Simulation summary

2H-MoS2, Ru_Mo center by r2SCAN+rVV10 with HSE06 band edges (remark: a charge may not be stable) => highest stable charge 2 e
wurtzite ZnO in P63mc, Sc_Zn center by DD-RSH-CAM (remark: a further charge may be stable; this method missed its lab check) => highest stable charge 1 e, lowest stable charge 0.00 e
diamond cubic Si in Fd-3m, substitutional vanadium by r2SCAN with HSE06 band edges (remark: this method missed its lab check) => highest stable charge 0.00 e, lowest stable charge -1 e
zinc-blende GaP, S_P center by r2SCAN with HSE06 band edges (remark: this method missed its lab check) => highest stable charge 1 e, lowest stable charge 0.00 e
monoclinic ZrO2, B_O center, 4e site, 3 Zr + 1 O neighbors, mean distance 2.21 Å by DD-RSH-CAM (remark: a further charge may be stable) => highest stable charge 5 e, lowest stable charge -3 e
2H-WSe2 in P63/mmc, Fe on W's site by r2SCAN+rVV10 with HSE06 band edges (remark: a further charge may be stable; this method missed its lab check) => highest stable charge 1 e
YAl3N4 in Cm, interstitial Co, an ordered alloy by HSE (remark: a lower state may be missing; a further charge may be stable; this method missed its lab check) => highest stable charge 3 e
Al7BN8 in Cm, Hf_Al center, ordered alloy, Wyckoff position 4b, coordinated by 4 N at an average distance of 1.90 Å by r2SCAN with HSE06 band edges (remark: a lower state may be missing; this method missed its lab check) => highest stable charge 1 e, lowest stable charge -1 e
alpha-SnO in P4/nmm, B_Sn center by HSE (remark: this method missed its lab check) => highest stable charge 1 e, lowest stable charge 0.00 e
bixbyite Sc2O3, B_i center by DD-RSH-CAM (remark: a lower state may be missing; this method missed its lab check) => highest stable charge 3 e, lowest stable charge -1 e
B4C in Cm, H_i center by DD-RSH-CAM (remark: a lower state may be missing; this method missed its lab check) => highest stable charge 1 e, lowest stable charge -1 e
3C-SiC in F-43m, Au on C's site by DD-RSH-CAM (remark: a further charge may be stable) => highest stable charge 3 e, lowest stable charge 0.00 e
Al7GaN8 in Cm, Ru_Ga center, chemically ordered alloy by r2SCAN with HSE06 band edges (remark: a charge may not be stable) => highest stable charge 3 e
SnZn2O4 in P4122, Gd_Zn center, 4c Wyckoff site, 4 O neighbors, mean distance 1.99 Å by HSE (remark: a further charge may be stable; this method missed its lab check) => highest stable charge 1 e, lowest stable charge 0.00 e
zinc-blende InP in F-43m, Mn_In center by DD-RSH-CAM (remark: this method missed its lab check) => highest stable charge 0.00 e, lowest stable charge -1 e
rhombohedral AlF3, Co_i center by r2SCAN with HSE06 band edges (remark: a lower state may be missing; the carriers may be the host's own; a charge may not be stable; the guest may have taken a host atom's site) => highest stable charge 3 e